Simulation summary

According to r²SCAN on r²SCAN+rVV10 geometries, a self-supporting (101)-cut sheet of tetragonal anatase (I41/amd) TiO2 made up of 6 layers of cations (2×1 surface cell, unpassivated surfaces, 1 Ba_Ti and 1 V_O per 39 Å² supercell, dopants in the first (outermost) cation layer) (remark: the same calculation in r2SCAN+rVV10 missed its lab check) has a segregation energy of Ba from the film's middle, negative if favorable of -1.640 eV per Ba.